Calculated properties

aqueous Si–N bond cleavage in Si(NH2)3-NHSiF3 (Si3N4 cluster model) by H2O with the assistance of H3PO4, 3 further explicit waters, etchant at 1 mol/L, associative path by PBE0-D3(BJ)/SMD//B3LYP-D4 (remark: this method missed its lab check) → relative free energy ΔG of the adduct IM5 at 25 °C (separated reactants taken as zero) -10.2 kJ mol⁻¹, G_rel of the 6th TS (Si–N bond scission, T = 25 °C, zero at separated reactants) 3.0 kJ mol⁻¹, G(product complex) − G(separated reactants) at 25 °C -87.1 kJ mol⁻¹
cleavage of the Ge–O bond by H2O2 (O–O bond retained) in water for the GeF3-OGe(OH)3 cluster model of GeO2, 3 further explicit waters, etchant at 1 mol/L, associative path by ωB97M-V/C-PCM//B3LYP-D4 (remark: this method missed its lab check) → relative free energy ΔG of the adduct IM5 at 25 °C (separated reactants taken as zero) 7.6 kJ mol⁻¹, G_rel of the 6th TS (Ge–O bond scission, T = 25 °C, zero at separated reactants) 13.1 kJ mol⁻¹, G(product complex) − G(separated reactants) at 25 °C -11.7 kJ mol⁻¹
Si–N scission of a water-solvated silicon nitride cluster (Si(NH2)F2-NH2) by HF in combination with the H3O⁺ cation, 3 further explicit waters, etchant at 1 mol/L, its parts already together, associative path by ωB97M-V/SMD//B3LYP-D4 (remark: this method missed its lab check) → relative free energy ΔG of the adduct IM5 at 25 °C (separated reactants taken as zero) -126.5 kJ mol⁻¹, G(TS5, Si–N cleavage) − G(separated reactants) at 25 °C -66.6 kJ mol⁻¹, G(product complex) − G(separated reactants) at 25 °C -148.2 kJ mol⁻¹